formula  case  method  remark  result
reaction intermediate of TaCl₅ + AlI₃ → TaCl₄I + AlClI₂ (ligand exchange, gas phase)  singlet, both breaking and forming bonds present  ωB97X-D3(BJ)  -  scissile Ta–Cl bond distance 2.57 Å; MBO of the Ta–Cl bond that breaks in the reaction 0.53; scissile Al–I bond distance 2.58 Å; MBO of the Al–I bond that breaks in the reaction 0.73; separation of the tantalum and iodine atoms between which the reaction forms a bond 2.87 Å; Mayer bond order of the new Ta–I bond made by the reaction 0.67
gas-phase reaction Si(CH3)3(NHSi(CH3)3) + SiH3NHSiH3 → Si(CH3)3(N(SiH3)2) + Si(CH3)3(NH2)  second reactant: a molecular model of an imide bridge; surface modeled: silicon nitride  PBE0-D3(BJ)//ωB97X-D3(BJ)  not checked against measurements  ΔH‡ (298 K, singlet path, vs. separated reactants) 124.4 kJ mol⁻¹